Calculated properties

Formula	Symmetry	Method	Nearest neighbours (Te–Te) [Å]	Nearest neighbours (Y–Te) [Å]	Nearest neighbours (La–Te) [Å]
orthorhombic YLaTe$_6$	No. 38	r2SCAN+rVV10	3.09	3.21	3.24